Calculated properties

When a Ga atom (bonded to 5 O; 2.39 Å from the defect) at interstitial H (charge +1; as a hydroxyl; nearest metals Ga at 2.4 Å, Ga at 2.4 Å, Zn at 2.4 Å, Ga at 2.7 Å and Zn at 2.9 Å) in amorphous 1:2:1 indium-gallium-zinc oxide is calculated with r2SCAN (remark: such values missed their lab check; a learned potential made the glass; the sign means little, as η is near 1), the ⁷¹Ga C_Q is -4.9 MHz and the EFG tensor asymmetry is 0.91. When interstitial C in Ni (space group Fm-3m) (ferromagnetic, most stable site, C next to 6 Ni) is calculated with RPBE, the smallest ħω of the three localized C modes in a rigid host lattice is 76 meV, the C vibrational energy ħω (middle of three modes, frozen host lattice) is 76 meV and the highest C vibrational frequency ħω in the rigid-lattice approximation is 76 meV.